Calculations on WOCl4 adsorbed on a full inhibitor layer of butanethiol (bound by BuSH → C4H9* + S* + ½ H2; 2.7 per nm²), less one molecule per cell, on bare (110) face of tungsten (1.48 nm² cell) with r2SCAN+rVV10 (remark: not checked against measurements) yield an energy of molecular adsorption, with negative values meaning bound of -3.96 eV.
Calculations on tricarbonyl(trimethylenemethane)ruthenium adsorbed on methylated amorphous SiO2 with 2.8 × 10¹⁴ Si-CH3/cm² and 1.4 × 10¹⁴ OH/cm² (SiOCH model) (1.45 nm² cell) with r2SCAN+rVV10 (remark: not checked against measurements; one patch of a glass that a learned potential made; the slab may have a lower form) yield an energy of molecular adsorption, with negative values meaning bound of -0.62 eV.
With HSE06-D3(BJ)//r2SCAN+rVV10, we obtain for dichlorobis(cyclopentadienyl)hafnium adsorbed on a full inhibitor layer of acetic acid (bound by AcOH + OH* → C2H3O2* + H2O; 6.7 per nm²), less one molecule per cell, on amorphous HfO2 with 6.7 OH/nm² (1.19 nm² cell) (remark: not checked against measurements; a better pose may have been missed; one patch of a glass that a learned potential made) an energy of molecular adsorption, with negative values meaning bound of -0.82 eV.
With rev-vdW-DF2//r2SCAN+rVV10, we obtain for bis(ethylcyclopentadienyl)ruthenium adsorbed on a full inhibitor layer of bis(dimethylamino)dimethylsilane (bound by SiMe2(NMe2)2 → SiC6H17N2* + ½ H2; 2.0 per nm²) on bare (110) face of molybdenum (1.54 nm² cell) (remark: not checked against measurements) an energy of molecular adsorption, with negative values meaning bound of -0.68 eV.
With HSE06-D3(BJ)//r2SCAN+rVV10, we obtain for W(CO)6 adsorbed on amorphous Si3N4, surface groups: 4.3 NH2/nm² + 4.3 NH/nm² (1.16 nm² cell) (remark: not checked against measurements; one patch of a glass that a learned potential made; the slab has a lower form) an energy of molecular adsorption, with negative values meaning bound of -0.72 eV.
With rev-vdW-DF2//r2SCAN+rVV10, we obtain for HfCl4 adsorbed on a full inhibitor layer of hexanethiol (bound by HexSH → C6H13S* + ½ H2; 6.1 per nm²), less one molecule per cell, on bare (111) face of copper (1.48 nm² cell) (remark: not checked against measurements) an energy of molecular adsorption, with negative values meaning bound of -0.43 eV.
Calculations on tetrakis(dimethylamido)hafnium adsorbed on a full inhibitor layer of bis(dimethylamino)dimethylsilane (bound by SiMe2(NMe2)2 → SiC4H12N* + C2H6N*; 1.1 per nm²) on bare TiN(100) (1.78 nm² cell) with optB88-vdW//r2SCAN+rVV10 (remark: not checked against measurements) yield an energy of molecular adsorption, with negative values meaning bound of -1.00 eV.
Calculations on bis(ethylcyclopentadienyl)ruthenium adsorbed on a full inhibitor layer of methanesulfonic acid (bound by MeSO3H → CH3SO3* + ½ H2; 5.7 per nm²), less one molecule per cell, on bare Ru(0001) (1.57 nm² cell) with optB88-vdW//r2SCAN+rVV10 (remark: not checked against measurements) yield an energy of molecular adsorption, with negative values meaning bound of -1.01 eV.
With optB88-vdW//r2SCAN+rVV10, we obtain for bis(ethylcyclopentadienyl)ruthenium adsorbed on a full inhibitor layer of acetic acid (bound by AcOH + OH* → C2H3O2* + H2O; 5.4 per nm²) on amorphous Al2O3 with 7.2 OH/nm² (1.11 nm² cell) (remark: not checked against measurements; crowded by its periodic images; one patch of a glass that a learned potential made; the reference layer relaxed to a lower form; the slab has a lower form) an energy of molecular adsorption, with negative values meaning bound of -1.05 eV.